Simulation summary

BaPbHgO2I2 (Cm)
functional: HSE06 hybrid DFT
effective mass of electrons: 0.73 m₀

Ru4Co (Immm)
functional: r2SCAN meta-GGA
mean density of states in a window of roughly ±0.2 eV centred on EF: 1.066 states/eV per atom

Ta6Al7 (R-3m, #166)
functional: DFT-LDA
mean density of states in a window of roughly ±0.4 eV centred on EF: 0.597 states/eV per atom

BiGa3N4 (Pmm2, #25)
functional: MS-B86bl
volume: 13.5 Å³/atom

Li2CdTe2 (P2_1/m, #11), external pressure of 0.5 GPa
functional: r2SCAN+rVV10
effective mass of electrons: 0.33 m₀

ScAl2 (P6/mmm, #191)
functional: HSE06 hybrid DFT
remark: doubtful: it includes the strain energy of another functional's geometry
formation enthalpy: -0.52 eV/atom
measured: ScAl2 (Fd-3m): formation enthalpy = -0.4892 eV/atom (reaction calorimetry)

Pd7In (I4/mmm, #139), uniaxially strained by -3% along [001]
functional: GFN1-xTB (tight binding)
volume: 15.8 Å³/atom

CsKNa2Mg4As4 (I4mm, #107)
functional: PET-OMAD-S (machine-learned potential)
modulus of rigidity (Hill average): 13.68 GPa
E_Hill: 34.02 GPa
elastic constant C11: 56.89 GPa
elastic constant C12: 15.09 GPa
elastic constant C13: 12.41 GPa
elastic constant C33: 23.62 GPa